[GGA-PBE] ZnO, +1% uniaxial strain along [0001]: cell length a = 3.277 Å, cell length c = 5.359 Å, crystallographic density Dx = 5.424 g/cm³, mean nearest-neighbour distance = 2.005 Å, minimum first-shell coordination distance d_min of Zn = 2.005 Å, longest Zn–neighbour distance in the first coordination sphere = 2.015 Å [observed: unstrained ZnO (wurtzite, P63mc): density = 5.7 g/cm³ (300 K); unstrained ZnO (zincite, P63mc): a = 3.25, c = 5.19 Å]
[GGA-PBE] Ta₆Cr₇ (R-3m), on the lattice of W6Cr7: mean nearest-neighbour distance = 2.529 Å, average distance from the Ta site to its first coordination shell = 2.865 Å
[DFT-LDA] WTe2, sheet: ionization energy = 5.0 eV
[GGA-PBEsol] ZnRuP2 (R3m): crystallographic density Dx = 5.149 g/cm³, mean nearest-neighbour distance = 2.260 Å, cell length a = 3.722 Å, cell length c = 18.42 Å, ⟨d⟩ from the Zn site to its 4 NNs = 2.336 Å
[PET-OMAD-S (machine-learned potential)] ordered In₀.₈Al₀.₂Sb (Cm): V/N = 33 A^3/atom
[PBEsol+U] CrVO4 (P-421m), +2.4% biaxial strain in the (100) plane: net spin moment = 0.5 μB/atom
[GGA-PBE] CaCO3 (Pnma): effective mass of electrons = 1.39 m₀
[DFT-LDA] In3GaP4 (I-43m): density of states within about 0.2 eV of the Fermi energy = 0.366 states/eV per atom
[GGA-PBE] CoPd (R-3m): net spin moment = 1.1 μB/atom [observed: CoPd (phase not stated): saturation moment per atom = 1.16 μB]
[RPBE] FePtNi2 (Cmmm) (remark: doubtful: it includes the strain energy of another functional's geometry): formation enthalpy = -0.1 eV atom⁻¹
[GGA-PBE] Fe2Si5 (P4/mmm), +3% biaxial strain in the (001) plane: theoretical energy band gap = 0.0 eV
[revTPSS] TaMn₂B₆ (P6/mmm), on the lattice of TaMo2B6: density of states within about 0.2 eV of the Fermi energy = 0.427 states/eV per atom, electron spin polarization in an energy window around EF = 15.36 %, largest local magnetic moment (spin contribution) = 2.605 μ_B